Relaxed structures from a DFT study of Co substituting for Ni at the coincidence interface of NiAl(110) with Ta-terminated WC-type TaN(0001)

They can include metastable forms and reference structures, such as a clean host or a free molecule. Learned potentials proposed many of the starting structures, and made any amorphous part.

A periodic cell (Al78CoN60Ni77Ta80, net moment 0.9 μB), relaxed in r2SCAN with the first 66 atoms held:
296
Lattice="-8.5906 8.0993 0 -5.7271 -12.149 0 -0.0582 0.4346 23.472" pbc="T T T"
Ni -6.718 -8.091 0.208
Ni -8.602 -3.862 0.227
Ni -9.191 -7.837 0.317
Ni -6.102 -4.305 0.259
Ni -3.56 -4.176 0.258
Ni -12.082 -3.805 0.308
Ni -11.728 -0.152 0.332
Ni -0.564 -0.095 0.284
Ni -8.913 0.208 0.302
Ni -9.167 4.173 0.252
Ni -5.968 4.305 0.345
Al -4.942 -9.923 0.364
Al -4.818 -6.424 0.356
Al -10.448 -5.653 0.384
Al -2.179 -2.166 0.442
Al -10.343 -2.115 0.378
Al -7.555 -1.764 0.414
Al -1.997 1.885 0.4
Al -10.459 2.085 0.374
Al -7.443 2.376 0.408
Al -7.668 6.096 0.378
Al -4.993 -2.033 0.492
Ni -3.462 -0.178 0.512
Ni -6.156 0.343 0.475
Al -4.598 2.141 0.517
Al -7.687 -6.005 0.758
N -4.347 -6.405 20.047
N -5.057 -9.253 20.054
N -7.192 -7.238 20.104
N -9.377 -5.212 20.108
N -6.496 -4.389 20.088
N -3.619 -3.574 20.053
N -11.529 -3.186 20.069
N -8.662 -2.391 20.101
N -5.774 -1.571 20.094
N -2.891 -0.736 20.09
N -10.801 -0.348 20.075
N -7.946 0.446 20.101
N -5.075 1.257 20.11
N -2.199 2.089 20.079
N -10.095 2.502 20.054
N -7.24 3.281 20.074
N -4.354 4.089 20.077
N -9.35 5.323 20.077
N -6.504 6.116 20.08
N -8.64 8.171 20.066
Ta -6.258 -10.439 21.516
Ta -8.389 -8.433 21.543
Ta -5.473 -7.631 21.539
Ta -10.57 -6.49 21.504
Ta -4.807 -4.744 21.475
Ta -12.706 -4.4 21.525
Ta -6.971 -2.798 21.55
Ta -4.045 -1.955 21.532
Ta -12.017 -1.556 21.528
Ta -1.183 -1.141 21.531
Ta -9.159 -0.771 21.541
Ta -11.3 1.288 21.519
Ta -8.502 2.066 21.524
Ta -5.632 2.887 21.543
Ta -10.563 4.123 21.522
Ta -7.689 4.861 21.549
Ta -7.681 -5.612 21.599
Ta -9.924 -3.611 21.555
Ta -6.274 0.002 21.598
Ta -3.388 0.92 21.597
Ni -3.379 -6.102 2.35
Ni -11.927 -1.974 2.343
Ni -6.301 -10.113 2.409
Al -4.815 -8.118 2.397
Ni -11.884 -5.942 2.377
Al -4.81 -4.053 2.413
Al -13.407 -3.993 2.358
Al -1.967 -4.042 2.374
Al -10.444 -3.925 2.402
Ni -8.965 -1.929 2.432
Al -1.956 -0.013 2.428
Al -10.435 0.053 2.376
Ni -9.017 2.121 2.378
Al -7.604 4.178 2.379
Ni -9.122 6.112 2.381
Al -7.699 -8.074 2.474
Ni -6.166 -6.074 2.539
Al -7.588 -3.97 2.472
Ni -3.461 -2.009 2.509
Ni -6.228 -1.935 2.542
Al -7.606 0.129 2.453
Al -4.808 0.067 2.518
Ni -3.339 2.048 2.527
Ni -6.153 2.141 2.495
Al -4.757 4.148 2.457
Ni -9.133 -5.994 2.582
Ni -11.937 -3.962 4.38
Ni -3.365 -3.97 4.419
Al -13.373 -1.969 4.394
Al -10.483 -1.966 4.416
Al -1.922 -1.98 4.446
Ni -11.908 0.039 4.392
Ni -0.492 0.038 4.415
Al -10.498 2.085 4.4
Ni -9.066 4.119 4.377
Al -7.63 6.137 4.404
Al -7.646 -10.074 4.487
Ni -9.1 -8.031 4.52
Ni -6.22 -8.042 4.459
Al -10.538 -6.003 4.521
Al -7.649 -6.023 4.524
Al -4.746 -6.035 4.469
Ni -9.061 -4 4.482
Ni -6.215 -4.025 4.493
Al -7.644 -1.969 4.526
Al -4.816 -1.968 4.537
Ni -3.367 0.039 4.511
Ni -9.053 0.066 4.462
Ni -6.227 0.076 4.54
Al -7.641 2.101 4.475
Al -4.78 2.084 4.534
Ni -6.197 4.1 4.455
Ni -6.191 -10.039 6.443
Al -4.745 -8.035 6.434
Al -13.376 -3.989 6.402
Ni -11.929 -1.983 6.422
Al -10.506 0.054 6.444
Al -10.491 4.112 6.424
Al -7.617 4.091 6.448
Ni -9.044 6.125 6.444
Al -7.638 -8.027 6.511
Ni -11.966 -6.005 6.51
Ni -6.196 -6.024 6.521
Ni -3.332 -5.991 6.452
Al -10.517 -4.01 6.474
Al -7.651 -3.995 6.545
Al -4.803 -3.977 6.468
Ni -9.099 -1.986 6.512
Ni -3.333 -1.965 6.497
Al -7.665 0.049 6.545
Al -1.908 0.067 6.456
Ni -9.089 2.083 6.475
Ni -3.338 2.096 6.521
Ni -9.089 -6.027 6.575
Ni -6.238 -1.955 6.58
Al -4.776 0.058 6.561
Ni -6.215 2.05 6.56
Al -4.799 4.1 6.554
Ni -12.027 -4.037 8.424
Ni -3.388 -3.949 8.387
Ni -0.482 0.086 8.401
Ni -9.02 4.073 8.395
Al -7.593 -9.996 8.515
Ni -6.132 -7.977 8.469
Al -4.738 -5.975 8.502
Al -13.36 -1.961 8.454
Al -10.536 -2.045 8.52
Al -1.848 -1.935 8.481
Ni -11.907 0 8.452
Ni -9.164 0.014 8.531
Ni -3.239 0.091 8.533
Al -10.552 2.058 8.483
Al -7.662 6.076 8.534
Ni -9.033 -8.013 8.576
Al -10.57 -6.082 8.569
Al -7.614 -5.958 8.579
Ni -9.135 -4.031 8.561
Ni -6.164 -3.933 8.577
Al -7.692 -1.978 8.589
Al -4.735 -1.896 8.558
Ni -6.231 0.056 8.614
Al -7.699 2.011 8.554
Al -4.718 2.067 8.586
Ni -6.256 4.005 8.603
Al -10.517 4.132 10.196
Al -13.568 -4.022 10.431
Ni -6.124 -9.786 10.482
Al -4.582 -7.973 10.468
Al -7.443 -7.768 10.548
Al -10.773 -4.23 10.499
Co -11.991 -2.198 10.497
Al -1.833 0.256 10.54
Ni -5.979 -5.83 10.594
Ni -3.47 -5.774 10.629
Al -7.67 -4.028 10.574
Al -4.723 -3.621 10.57
Ni -6.379 -1.776 10.647
Al -10.589 -0.138 10.559
Al -4.641 -0.087 10.577
Al -7.824 0.205 10.59
Ni -6.019 1.885 10.62
Al -7.699 3.713 10.597
Al -4.739 4.11 10.58
Ni -9.156 -5.969 10.695
Ni -9.158 -2.119 10.663
Ni -2.901 -1.842 10.709
Ni -3.176 2.242 10.659
Ni -8.976 5.879 10.693
Ni -6.445 5.935 10.7
Ni -9.6 2.031 10.755
Ta -6.286 -10.523 12.83
Ta -11.991 -1.497 12.83
Ta -10.551 4.11 12.826
Ta -8.5 -8.455 12.907
Ta -5.635 -7.636 12.89
Ta -10.556 -6.405 12.897
Ta -7.685 -5.664 12.883
Ta -4.849 -4.87 12.923
Ta -12.642 -4.386 12.885
Ta -9.778 -3.557 12.884
Ta -6.981 -2.777 12.903
Ta -4.191 -1.994 12.87
Ta -1.245 -1.183 12.883
Ta -9.118 -0.718 12.908
Ta -6.277 0.065 12.899
Ta -3.426 0.854 12.889
Ta -11.252 1.288 12.881
Ta -8.328 2.09 12.886
Ta -5.57 2.912 12.909
Ta -7.669 4.973 12.95
N -5.084 -9.269 14.322
N -9.349 -5.202 14.347
N -3.652 -3.591 14.319
N -11.486 -3.159 14.327
N -2.934 -0.768 14.329
N -10.787 -0.336 14.348
N -2.223 2.069 14.335
N -10.056 2.483 14.321
N -9.359 5.33 14.341
N -8.641 8.151 14.33
N -7.24 -7.245 14.363
N -4.356 -6.437 14.352
N -6.507 -4.411 14.353
N -8.642 -2.358 14.358
N -5.799 -1.567 14.359
N -7.915 0.466 14.371
N -5.07 1.273 14.355
N -7.208 3.316 14.381
N -4.366 4.123 14.374
N -6.481 6.146 14.366
Ta -6.263 -10.475 15.749
Ta -11.988 -1.559 15.75
Ta -10.556 4.108 15.742
Ta -8.414 -8.452 15.778
Ta -5.55 -7.646 15.763
Ta -10.554 -6.413 15.783
Ta -7.697 -5.612 15.78
Ta -4.831 -4.806 15.768
Ta -12.7 -4.386 15.761
Ta -9.838 -3.579 15.77
Ta -6.978 -2.779 15.781
Ta -4.116 -1.97 15.763
Ta -1.254 -1.156 15.761
Ta -9.123 -0.746 15.779
Ta -6.26 0.058 15.784
Ta -3.4 0.862 15.773
Ta -11.271 1.275 15.76
Ta -8.407 2.089 15.775
Ta -5.546 2.895 15.787
Ta -7.693 4.925 15.787
N -5.068 -9.259 17.198
N -7.218 -7.232 17.22
N -4.353 -6.426 17.201
N -9.359 -5.206 17.224
N -6.506 -4.401 17.22
N -3.632 -3.583 17.199
N -11.509 -3.179 17.206
N -8.647 -2.373 17.223
N -5.783 -1.564 17.222
N -2.919 -0.75 17.213
N -10.795 -0.347 17.207
N -7.929 0.46 17.224
N -5.066 1.267 17.228
N -2.205 2.078 17.212
N -10.08 2.492 17.2
N -7.215 3.294 17.225
N -4.353 4.102 17.224
N -9.366 5.324 17.206
N -6.498 6.137 17.217
N -8.645 8.16 17.2
Ta -6.259 -10.466 18.642
Ta -5.545 -7.631 18.648
Ta -4.83 -4.796 18.637
Ta -12.704 -4.397 18.648
Ta -11.989 -1.56 18.644
Ta -11.274 1.277 18.641
Ta -10.555 4.116 18.637
Ta -8.408 -8.448 18.663
Ta -10.557 -6.427 18.659
Ta -7.694 -5.613 18.682
Ta -9.843 -3.591 18.664
Ta -6.981 -2.778 18.669
Ta -4.109 -1.958 18.656
Ta -1.246 -1.15 18.652
Ta -9.127 -0.758 18.664
Ta -6.26 0.051 18.679
Ta -3.396 0.868 18.673
Ta -8.413 2.077 18.657
Ta -5.548 2.881 18.67
Ta -7.695 4.916 18.659

A periodic cell (Al78CoN60Ni77Ta80, net moment 1.1 μB), relaxed in r2SCAN with the first 66 atoms held:
296
Lattice="-8.5906 8.0993 0 -5.7271 -12.149 0 -0.0582 0.4346 23.472" pbc="T T T"
Ni -6.718 -8.091 0.208
Ni -8.602 -3.862 0.227
Ni -9.191 -7.837 0.317
Ni -6.102 -4.305 0.259
Ni -3.56 -4.176 0.258
Ni -12.082 -3.805 0.308
Ni -11.728 -0.152 0.332
Ni -0.564 -0.095 0.284
Ni -8.913 0.208 0.302
Ni -9.167 4.173 0.252
Ni -5.968 4.305 0.345
Al -4.942 -9.923 0.364
Al -4.818 -6.424 0.356
Al -10.448 -5.653 0.384
Al -2.179 -2.166 0.442
Al -10.343 -2.115 0.378
Al -7.555 -1.764 0.414
Al -1.997 1.885 0.4
Al -10.459 2.085 0.374
Al -7.443 2.376 0.408
Al -7.668 6.096 0.378
Al -4.993 -2.033 0.492
Ni -3.462 -0.178 0.512
Ni -6.156 0.343 0.475
Al -4.598 2.141 0.517
Al -7.687 -6.005 0.758
N -4.347 -6.405 20.047
N -5.057 -9.253 20.054
N -7.192 -7.238 20.104
N -9.377 -5.212 20.108
N -6.496 -4.389 20.088
N -3.619 -3.574 20.053
N -11.529 -3.186 20.069
N -8.662 -2.391 20.101
N -5.774 -1.571 20.094
N -2.891 -0.736 20.09
N -10.801 -0.348 20.075
N -7.946 0.446 20.101
N -5.075 1.257 20.11
N -2.199 2.089 20.079
N -10.095 2.502 20.054
N -7.24 3.281 20.074
N -4.354 4.089 20.077
N -9.35 5.323 20.077
N -6.504 6.116 20.08
N -8.64 8.171 20.066
Ta -6.258 -10.439 21.516
Ta -8.389 -8.433 21.543
Ta -5.473 -7.631 21.539
Ta -10.57 -6.49 21.504
Ta -4.807 -4.744 21.475
Ta -12.706 -4.4 21.525
Ta -6.971 -2.798 21.55
Ta -4.045 -1.955 21.532
Ta -12.017 -1.556 21.528
Ta -1.183 -1.141 21.531
Ta -9.159 -0.771 21.541
Ta -11.3 1.288 21.519
Ta -8.502 2.066 21.524
Ta -5.632 2.887 21.543
Ta -10.563 4.123 21.522
Ta -7.689 4.861 21.549
Ta -7.681 -5.612 21.599
Ta -9.924 -3.611 21.555
Ta -6.274 0.002 21.598
Ta -3.388 0.92 21.597
Ni -3.38 -6.1 2.348
Ni -11.929 -1.97 2.341
Ni -6.303 -10.109 2.41
Al -4.817 -8.115 2.395
Ni -11.886 -5.937 2.377
Al -13.409 -3.988 2.359
Al -4.809 -4.048 2.414
Al -1.968 -4.038 2.373
Al -10.446 -3.921 2.402
Ni -8.964 -1.924 2.43
Al -1.956 -0.008 2.431
Al -10.434 0.056 2.373
Ni -9.017 2.125 2.376
Al -7.603 4.182 2.378
Ni -9.124 6.114 2.382
Al -7.7 -8.068 2.474
Ni -6.166 -6.069 2.538
Al -7.586 -3.964 2.47
Ni -3.458 -2.006 2.514
Ni -6.224 -1.927 2.543
Al -7.604 0.134 2.451
Al -4.804 0.074 2.52
Ni -6.15 2.146 2.494
Ni -3.338 2.055 2.528
Al -4.756 4.155 2.457
Ni -9.133 -5.986 2.581
Ni -11.94 -3.95 4.382
Ni -3.363 -3.962 4.427
Al -13.374 -1.957 4.394
Al -10.484 -1.954 4.411
Ni -11.908 0.051 4.384
Ni -0.491 0.051 4.422
Al -10.497 2.096 4.395
Ni -9.066 4.125 4.369
Al -7.633 6.148 4.408
Al -7.646 -10.061 4.49
Ni -9.1 -8.018 4.522
Ni -6.222 -8.03 4.457
Al -10.54 -5.99 4.52
Al -7.651 -6.011 4.523
Al -4.749 -6.023 4.464
Ni -9.061 -3.988 4.479
Ni -6.215 -4.014 4.493
Al -7.641 -1.957 4.523
Al -4.814 -1.955 4.54
Al -1.918 -1.967 4.452
Ni -9.051 0.078 4.457
Ni -6.224 0.088 4.541
Ni -3.364 0.051 4.517
Al -7.638 2.113 4.473
Al -4.777 2.096 4.536
Ni -6.198 4.111 4.454
Ni -6.189 -10.014 6.445
Al -4.742 -8.012 6.423
Ni -3.331 -5.958 6.439
Al -13.373 -3.965 6.414
Ni -11.927 -1.958 6.418
Al -10.503 0.077 6.433
Al -10.484 4.138 6.425
Al -7.621 4.113 6.447
Al -7.639 -8.009 6.512
Ni -11.966 -5.986 6.511
Ni -6.197 -6.006 6.519
Al -10.517 -3.991 6.471
Al -7.654 -3.978 6.545
Al -4.808 -3.954 6.469
Ni -9.097 -1.966 6.5
Ni -3.33 -1.944 6.504
Al -7.667 0.067 6.543
Al -1.904 0.089 6.467
Ni -9.087 2.105 6.468
Ni -3.336 2.115 6.531
Ni -9.042 6.156 6.459
Ni -9.092 -6.011 6.573
Ni -6.242 -1.934 6.58
Al -4.777 0.077 6.563
Ni -6.217 2.069 6.558
Al -4.802 4.116 6.553
Ni -12.008 -4.017 8.435
Ni -3.388 -3.923 8.383
Ni -11.906 0.071 8.426
Ni -0.479 0.152 8.427
Ni -9.02 4.098 8.399
Al -7.588 -9.966 8.534
Ni -6.113 -7.959 8.456
Al -4.744 -5.942 8.499
Al -10.533 -2.016 8.499
Al -13.34 -1.929 8.451
Al -1.843 -1.903 8.493
Ni -9.173 0.035 8.529
Ni -3.245 0.114 8.537
Al -10.548 2.092 8.473
Al -7.664 6.105 8.537
Ni -9.039 -7.997 8.576
Al -10.57 -6.072 8.568
Al -7.614 -5.947 8.576
Ni -9.144 -4.016 8.563
Ni -6.174 -3.908 8.578
Al -7.702 -1.959 8.588
Al -4.737 -1.877 8.56
Ni -6.239 0.071 8.613
Al -7.702 2.029 8.55
Al -4.726 2.085 8.585
Ni -6.266 4.027 8.6
Al -10.53 4.15 10.197
Al -13.566 -4.019 10.442
Co -6.08 -9.818 10.508
Al -4.587 -7.957 10.458
Al -7.42 -7.793 10.536
Al -10.754 -4.257 10.514
Ni -11.957 -2.228 10.469
Al -10.592 -0.119 10.547
Al -1.829 0.274 10.55
Ni -6.002 -5.809 10.595
Ni -3.478 -5.77 10.619
Al -7.685 -4.01 10.572
Al -4.731 -3.61 10.571
Ni -6.387 -1.766 10.647
Al -4.648 -0.076 10.578
Al -7.83 0.218 10.588
Ni -6.023 1.895 10.618
Al -7.704 3.72 10.596
Al -4.75 4.123 10.579
Ni -9.109 -5.991 10.687
Ni -9.179 -2.109 10.663
Ni -2.906 -1.819 10.715
Ni -3.193 2.247 10.66
Ni -8.984 5.875 10.706
Ni -6.465 5.945 10.703
Ni -9.607 2.049 10.754
Ta -6.286 -10.531 12.829
Ta -11.994 -1.508 12.829
Ta -10.553 4.105 12.827
Ta -8.499 -8.455 12.902
Ta -5.633 -7.643 12.888
Ta -10.554 -6.404 12.895
Ta -7.681 -5.666 12.882
Ta -4.845 -4.873 12.921
Ta -12.638 -4.394 12.889
Ta -9.778 -3.557 12.892
Ta -6.979 -2.779 12.903
Ta -4.192 -1.994 12.872
Ta -1.248 -1.189 12.889
Ta -9.118 -0.72 12.905
Ta -6.281 0.063 12.9
Ta -3.43 0.85 12.889
Ta -11.257 1.283 12.876
Ta -8.331 2.088 12.886
Ta -5.569 2.911 12.907
Ta -7.669 4.968 12.952
N -5.082 -9.274 14.319
N -9.347 -5.204 14.347
N -3.652 -3.593 14.32
N -11.485 -3.163 14.33
N -2.935 -0.77 14.332
N -10.792 -0.342 14.341
N -2.227 2.07 14.334
N -10.057 2.479 14.319
N -9.359 5.326 14.342
N -8.64 8.143 14.336
N -7.239 -7.248 14.361
N -4.355 -6.441 14.351
N -6.505 -4.413 14.352
N -8.64 -2.359 14.359
N -5.799 -1.568 14.36
N -7.917 0.464 14.37
N -5.071 1.272 14.355
N -7.208 3.313 14.381
N -4.365 4.122 14.371
N -6.48 6.144 14.367
Ta -11.989 -1.561 15.749
Ta -10.557 4.106 15.742
Ta -6.263 -10.478 15.75
Ta -8.414 -8.454 15.776
Ta -5.55 -7.648 15.761
Ta -10.553 -6.415 15.783
Ta -7.695 -5.614 15.779
Ta -4.831 -4.808 15.768
Ta -12.7 -4.388 15.763
Ta -9.837 -3.581 15.772
Ta -6.978 -2.781 15.782
Ta -4.116 -1.972 15.764
Ta -1.254 -1.158 15.763
Ta -9.123 -0.749 15.778
Ta -6.261 0.057 15.784
Ta -3.401 0.861 15.773
Ta -11.271 1.272 15.758
Ta -8.407 2.087 15.775
Ta -5.546 2.894 15.786
Ta -7.693 4.922 15.788
N -5.068 -9.26 17.197
N -7.218 -7.233 17.219
N -4.353 -6.427 17.201
N -9.359 -5.207 17.224
N -6.506 -4.402 17.22
N -3.632 -3.585 17.199
N -11.509 -3.18 17.207
N -8.647 -2.374 17.223
N -5.783 -1.565 17.223
N -2.92 -0.751 17.214
N -10.795 -0.349 17.206
N -7.93 0.458 17.224
N -5.066 1.266 17.228
N -2.205 2.077 17.212
N -10.08 2.49 17.199
N -7.215 3.292 17.225
N -4.353 4.1 17.224
N -9.367 5.322 17.207
N -6.498 6.135 17.218
N -8.645 8.158 17.202
Ta -6.26 -10.467 18.642
Ta -5.545 -7.632 18.647
Ta -4.83 -4.797 18.637
Ta -12.704 -4.398 18.648
Ta -11.989 -1.561 18.644
Ta -11.274 1.276 18.641
Ta -10.555 4.115 18.637
Ta -8.408 -8.448 18.663
Ta -10.557 -6.428 18.659
Ta -7.693 -5.614 18.681
Ta -9.843 -3.592 18.665
Ta -6.981 -2.778 18.669
Ta -4.109 -1.959 18.656
Ta -1.246 -1.15 18.653
Ta -9.127 -0.759 18.663
Ta -6.261 0.051 18.679
Ta -3.396 0.868 18.673
Ta -8.413 2.076 18.656
Ta -5.548 2.88 18.67
Ta -7.695 4.916 18.659

A periodic cell (Al78CoN60Ni77Ta80, net moment 0.6 μB), relaxed in r2SCAN with the first 66 atoms held:
296
Lattice="-8.5906 8.0993 0 -5.7271 -12.149 0 -0.0582 0.4346 23.472" pbc="T T T"
Ni -6.718 -8.091 0.208
Ni -8.602 -3.862 0.227
Ni -9.191 -7.837 0.317
Ni -6.102 -4.305 0.259
Ni -3.56 -4.176 0.258
Ni -12.082 -3.805 0.308
Ni -11.728 -0.152 0.332
Ni -0.564 -0.095 0.284
Ni -8.913 0.208 0.302
Ni -9.167 4.173 0.252
Ni -5.968 4.305 0.345
Al -4.942 -9.923 0.364
Al -4.818 -6.424 0.356
Al -10.448 -5.653 0.384
Al -2.179 -2.166 0.442
Al -10.343 -2.115 0.378
Al -7.555 -1.764 0.414
Al -1.997 1.885 0.4
Al -10.459 2.085 0.374
Al -7.443 2.376 0.408
Al -7.668 6.096 0.378
Al -4.993 -2.033 0.492
Ni -3.462 -0.178 0.512
Ni -6.156 0.343 0.475
Al -4.598 2.141 0.517
Al -7.687 -6.005 0.758
N -4.347 -6.405 20.047
N -5.057 -9.253 20.054
N -7.192 -7.238 20.104
N -9.377 -5.212 20.108
N -6.496 -4.389 20.088
N -3.619 -3.574 20.053
N -11.529 -3.186 20.069
N -8.662 -2.391 20.101
N -5.774 -1.571 20.094
N -2.891 -0.736 20.09
N -10.801 -0.348 20.075
N -7.946 0.446 20.101
N -5.075 1.257 20.11
N -2.199 2.089 20.079
N -10.095 2.502 20.054
N -7.24 3.281 20.074
N -4.354 4.089 20.077
N -9.35 5.323 20.077
N -6.504 6.116 20.08
N -8.64 8.171 20.066
Ta -6.258 -10.439 21.516
Ta -8.389 -8.433 21.543
Ta -5.473 -7.631 21.539
Ta -10.57 -6.49 21.504
Ta -4.807 -4.744 21.475
Ta -12.706 -4.4 21.525
Ta -6.971 -2.798 21.55
Ta -4.045 -1.955 21.532
Ta -12.017 -1.556 21.528
Ta -1.183 -1.141 21.531
Ta -9.159 -0.771 21.541
Ta -11.3 1.288 21.519
Ta -8.502 2.066 21.524
Ta -5.632 2.887 21.543
Ta -10.563 4.123 21.522
Ta -7.689 4.861 21.549
Ta -7.681 -5.612 21.599
Ta -9.924 -3.611 21.555
Ta -6.274 0.002 21.598
Ta -3.388 0.92 21.597
Ni -3.379 -6.103 2.349
Ni -11.928 -1.973 2.343
Ni -6.304 -10.112 2.41
Al -4.817 -8.117 2.396
Ni -11.886 -5.941 2.377
Al -4.811 -4.053 2.414
Al -13.408 -3.991 2.357
Al -1.967 -4.041 2.376
Al -10.446 -3.924 2.402
Ni -8.965 -1.93 2.431
Al -1.958 -0.012 2.43
Al -10.434 0.053 2.375
Ni -9.018 2.122 2.38
Al -7.606 4.178 2.38
Ni -9.123 6.114 2.382
Al -7.703 -8.074 2.473
Ni -6.169 -6.073 2.539
Al -7.59 -3.97 2.471
Ni -3.462 -2.011 2.513
Ni -6.229 -1.935 2.543
Al -7.606 0.13 2.453
Al -4.81 0.067 2.521
Ni -3.343 2.047 2.529
Ni -6.154 2.141 2.496
Al -4.76 4.148 2.458
Ni -9.137 -5.994 2.579
Ni -11.938 -3.959 4.381
Ni -3.366 -3.97 4.427
Al -13.373 -1.965 4.393
Al -10.483 -1.963 4.416
Al -1.921 -1.976 4.45
Ni -11.908 0.043 4.388
Ni -0.492 0.046 4.413
Al -10.498 2.089 4.398
Ni -9.066 4.123 4.38
Al -7.633 6.141 4.407
Al -7.651 -10.071 4.487
Ni -9.105 -8.03 4.52
Ni -6.225 -8.041 4.457
Al -10.541 -6.001 4.521
Al -7.655 -6.023 4.523
Al -4.751 -6.033 4.465
Ni -9.065 -4.001 4.478
Ni -6.221 -4.024 4.493
Al -7.648 -1.968 4.528
Al -4.82 -1.966 4.539
Ni -3.37 0.04 4.515
Ni -9.053 0.07 4.463
Ni -6.232 0.077 4.545
Al -7.641 2.105 4.478
Al -4.785 2.085 4.539
Ni -6.201 4.103 4.459
Ni -6.193 -10.035 6.438
Al -4.748 -8.027 6.426
Ni -3.335 -5.973 6.44
Al -13.375 -3.984 6.407
Ni -11.928 -1.972 6.421
Al -10.509 0.064 6.44
Al -10.488 4.12 6.43
Ni -9.044 6.131 6.449
Al -7.642 -8.025 6.51
Ni -11.968 -6.001 6.511
Ni -6.203 -6.02 6.518
Al -10.52 -4.003 6.477
Al -7.661 -3.989 6.547
Al -4.812 -3.969 6.468
Ni -9.103 -1.972 6.516
Ni -3.335 -1.96 6.499
Al -1.907 0.07 6.458
Ni -9.088 2.09 6.474
Ni -3.342 2.098 6.525
Al -7.623 4.096 6.458
Ni -9.095 -6.025 6.574
Ni -6.245 -1.95 6.581
Al -7.671 0.053 6.553
Al -4.78 0.062 6.562
Ni -6.226 2.053 6.572
Al -4.803 4.101 6.556
Ni -12.026 -4.035 8.439
Ni -3.399 -3.934 8.384
Al -13.357 -1.955 8.443
Ni -11.917 0.034 8.434
Ni -0.483 0.1 8.406
Ni -9.021 4.051 8.425
Al -7.595 -9.994 8.517
Ni -6.126 -7.979 8.463
Al -4.75 -5.962 8.499
Al -10.542 -2.039 8.515
Al -1.845 -1.935 8.486
Ni -3.241 0.093 8.533
Al -10.566 2.07 8.474
Al -7.667 6.074 8.535
Ni -9.035 -8.013 8.577
Al -10.572 -6.083 8.571
Al -7.618 -5.959 8.577
Ni -9.144 -4.028 8.57
Ni -6.178 -3.924 8.576
Al -7.702 -1.97 8.594
Al -4.738 -1.892 8.562
Ni -9.186 0.026 8.551
Ni -6.227 0.057 8.614
Al -7.709 2.003 8.577
Al -4.721 2.069 8.59
Ni -6.258 4.005 8.606
Al -10.536 4.114 10.203
Al -13.582 -4.045 10.44
Ni -6.113 -9.8 10.469
Al -4.596 -7.973 10.458
Al -7.436 -7.79 10.543
Al -10.764 -4.252 10.515
Ni -11.997 -2.24 10.474
Al -1.842 0.254 10.542
Ni -6.001 -5.829 10.595
Ni -3.483 -5.793 10.626
Al -7.676 -4.021 10.575
Al -4.733 -3.63 10.567
Ni -6.371 -1.778 10.643
Al -10.6 -0.142 10.555
Al -4.642 -0.079 10.579
Al -7.817 0.193 10.594
Ni -6.024 1.887 10.62
Al -7.702 3.713 10.601
Al -4.743 4.113 10.582
Ni -9.122 -5.986 10.693
Ni -9.171 -2.125 10.668
Ni -2.913 -1.851 10.698
Co -9.569 2.007 10.719
Ni -3.182 2.241 10.66
Ni -8.991 5.859 10.698
Ni -6.462 5.936 10.701
Ta -6.286 -10.525 12.828
Ta -11.99 -1.501 12.835
Ta -10.55 4.114 12.829
Ta -8.498 -8.455 12.908
Ta -5.627 -7.641 12.889
Ta -10.553 -6.404 12.896
Ta -7.68 -5.665 12.885
Ta -4.846 -4.872 12.923
Ta -12.635 -4.389 12.886
Ta -9.774 -3.557 12.893
Ta -6.979 -2.776 12.904
Ta -4.189 -1.994 12.868
Ta -1.244 -1.184 12.881
Ta -9.117 -0.714 12.903
Ta -6.272 0.063 12.902
Ta -3.424 0.855 12.891
Ta -11.251 1.285 12.87
Ta -8.336 2.093 12.864
Ta -5.566 2.911 12.911
Ta -7.666 4.972 12.951
N -5.078 -9.27 14.322
N -9.346 -5.203 14.349
N -3.651 -3.592 14.32
N -11.483 -3.161 14.331
N -2.933 -0.769 14.329
N -10.79 -0.339 14.343
N -2.221 2.07 14.335
N -10.055 2.482 14.315
N -9.358 5.33 14.34
N -8.639 8.15 14.328
N -7.238 -7.246 14.362
N -4.353 -6.438 14.351
N -6.505 -4.411 14.353
N -8.639 -2.356 14.358
N -5.797 -1.567 14.359
N -7.914 0.467 14.367
N -5.068 1.274 14.357
N -7.206 3.316 14.379
N -4.364 4.123 14.374
N -6.478 6.146 14.367
Ta -6.261 -10.476 15.749
Ta -11.987 -1.559 15.75
Ta -10.555 4.108 15.741
Ta -8.412 -8.452 15.779
Ta -5.548 -7.646 15.762
Ta -10.552 -6.413 15.783
Ta -7.694 -5.613 15.78
Ta -4.83 -4.806 15.768
Ta -12.699 -4.386 15.762
Ta -9.836 -3.579 15.772
Ta -6.976 -2.779 15.782
Ta -4.115 -1.971 15.763
Ta -1.253 -1.156 15.76
Ta -9.121 -0.746 15.777
Ta -6.26 0.058 15.784
Ta -3.399 0.862 15.773
Ta -11.27 1.274 15.757
Ta -8.406 2.089 15.771
Ta -5.545 2.896 15.786
Ta -7.692 4.924 15.786
N -5.067 -9.259 17.198
N -7.217 -7.232 17.22
N -4.352 -6.426 17.2
N -9.358 -5.206 17.224
N -6.505 -4.401 17.22
N -3.631 -3.584 17.199
N -11.508 -3.179 17.207
N -8.646 -2.372 17.223
N -5.782 -1.564 17.222
N -2.919 -0.751 17.213
N -10.794 -0.348 17.206
N -7.929 0.46 17.223
N -5.065 1.267 17.229
N -2.204 2.078 17.212
N -10.079 2.491 17.198
N -7.215 3.294 17.223
N -4.352 4.101 17.224
N -9.366 5.324 17.206
N -6.497 6.136 17.217
N -8.645 8.159 17.2
Ta -6.259 -10.467 18.642
Ta -5.544 -7.631 18.647
Ta -4.829 -4.796 18.637
Ta -12.704 -4.398 18.648
Ta -11.988 -1.56 18.644
Ta -11.273 1.277 18.64
Ta -10.554 4.115 18.636
Ta -8.407 -8.448 18.663
Ta -10.556 -6.427 18.659
Ta -7.693 -5.613 18.682
Ta -9.842 -3.591 18.665
Ta -6.98 -2.778 18.669
Ta -4.109 -1.958 18.656
Ta -1.246 -1.15 18.652
Ta -9.127 -0.758 18.663
Ta -6.26 0.052 18.679
Ta -3.396 0.868 18.673
Ta -8.413 2.076 18.655
Ta -5.547 2.88 18.67
Ta -7.695 4.916 18.658
